formula; space group; functional; remark; formation energy [eV atom⁻¹]
D022-TiGa3; I4/mmm; PET-MAD-S 1.6 (machine-learned potential); -; -0.39
Y3Sc3InN7; R3m, No. 160; SCAN; doubtful: it includes the strain energy of another functional's geometry; -1.77
TlCuTiN2; P-4m2, No. 115; PBEsol; -; -0.35
TiWAl6; Cmmm, No. 65; PET-MAD-S 1.6 (machine-learned potential); -; -0.35
NbMo3S4Se4; P3m1, No. 156; r2SCAN; doubtful: it includes the strain energy of another functional's geometry; -0.91
RbK5Cl6; C2/m, No. 12; MACE-MPA-0+D3(BJ) (machine-learned potential); -; -2.18
Ta3W3N4; P4mm; PET-OMat-S (machine-learned potential); -; -0.66
CoMo3; R-3m, No. 166; PBE; not the ground state; 0.21
GeSc2SeTe3; R3m; PET-MAD-S 1.6 (machine-learned potential); doubtful: it includes the strain energy of another functional's geometry; -0.50
antiperovskite Ti3TlC; -; PBE; -; -0.49
TaMnGa2; Cmmm, No. 65; AM05; doubtful: it includes the strain energy of another functional's geometry; -0.11
MgZn5P; P4/mmm, No. 123; PET-OMat-S (machine-learned potential); -; -0.01